Calculated properties

At the r2SCAN level, the (10-10) surface of V2GaC (space group P63/mmc) shows a vacuum work function of 4.31 eV.

According to r2SCAN, an AuPb(11-21) slab (space group P6₃/mmc, No. 194) has a vacuum work function of 3.94 eV.

At the r2SCAN level, a LaPd₅(10-13) slab (space group P6/mmm, No. 191) shows a vacuum work function of 4.20 eV.

At the r2SCAN level, a Mo₃N₂(131) slab (space group C2/m, No. 12) shows a vacuum work function of 4.10 eV.

At the r2SCAN level, a Fe₃InSi₂(21-31) slab (space group P6/mmm, No. 191) shows a vacuum work function of 4.31 eV.

According to r2SCAN, an AlFe₃Si₂(10-10) slab (space group P6/mmm, No. 191) has a vacuum work function of 4.44 eV.

According to r2SCAN, an Al₃N₂Sc₉(0001) slab (space group P-3m1, No. 164) has a vacuum work function of 3.84 eV.

According to r2SCAN, a Ba₅I₅Sn(001) slab (space group C2/m, No. 12) has a vacuum work function of 2.41 eV.

According to r2SCAN+rVV10, an Au₅Pt₄(105) slab (space group I4/mmm, No. 139) has a vacuum work function of 5.33 eV.

According to r2SCAN, a C₃Nb₂Ta(10-1) slab (space group C2/m, No. 12) has a vacuum work function of 3.61 eV.

At the r2SCAN level, the (110) surface of Zr2PtSi2 (space group Immm) shows a vacuum work function of 4.72 eV.

According to r2SCAN, a Cu₄Ge₄Sr₃(011) slab (space group Immm, No. 71) has a vacuum work function of 2.46 eV.

According to r2SCAN, a FeMn₃(102) slab (space group Pmmm, No. 47) has a vacuum work function of 4.29 eV.

At the r2SCAN level, a Mn₆PtRh(112) slab (space group P4/mmm, No. 123) shows a vacuum work function of 4.57 eV.

At the PBEsol level, a Ge₅Rh₃Sc₂(001) slab (space group C2/c, No. 15) shows a vacuum work function of 4.43 eV.

At the r2SCAN level, a CaCo₂Ge₂(103) slab (space group I4/mmm, No. 139) shows a vacuum work function of 3.87 eV.

At the r2SCAN level, a Ca₂PdZn₂(114) slab (space group Immm, No. 71) shows a vacuum work function of 2.96 eV.

At the PBEsol level, a CInNbV(10-10) slab (space group P6₃mc, No. 186) shows a vacuum work function of 4.13 eV.

According to r2SCAN, the (010) surface of Ba2Cu3Sn5 (space group Ibam) has a vacuum work function of 3.78 eV.

According to r2SCAN+rVV10, the (013) surface of Ru2Si (space group Pnma) has a vacuum work function of 4.90 eV.

At the r2SCAN level, a CoFe₃(112) slab (space group P4/mmm, No. 123) shows a vacuum work function of 4.23 eV.

At the r2SCAN level, a Ga₈GeO₁₄(010) slab (space group Pmc2₁, No. 26) shows a vacuum work function of 5.80 eV.

At the r2SCAN level, the (20-21) surface of Fe3Ni (space group P63/mmc) shows a vacuum work function of 4.64 eV.

According to r2SCAN, an Al₂Fe₅Si(112) slab (space group I4/mmm, No. 139) has a vacuum work function of 4.27 eV.

According to r2SCAN, the (010) surface of Pr2Ga2Ge (space group Cmcm) has a vacuum work function of 2.24 eV.

According to r2SCAN, the (10-12) surface of AlB2-type ScB2 (space group P6/mmm) has a vacuum work function of 3.87 eV. In experiments on ScB2 (P6/mmm), the work function is 2.9 eV (Richardson constant 4.6 A/cm2K2).

At the r2SCAN+rVV10 level, a BiInO₂(21-30) slab (space group P6₃/mmc, No. 194) shows a vacuum work function of 3.82 eV.

According to r2SCAN, the (01-12) surface of Pd4Cu3Al2 (space group P-3m1) has a vacuum work function of 4.61 eV.

At the r2SCAN level, a SbTi₂Zr(102) slab (space group P4₂/mmc, No. 131) shows a vacuum work function of 3.79 eV.

At the r2SCAN level, a Ga₂NaPt₃(20-21) slab (space group P6/mmm, No. 191) shows a vacuum work function of 4.34 eV.

According to r2SCAN, a Ge₄Lu₄Mg(010) slab (space group Pnma, No. 62) has a vacuum work function of 4.72 eV.

At the r2SCAN+rVV10 level, a CoO₃Sr₂(001) slab (space group Immm, No. 71) shows a vacuum work function of 1.58 eV.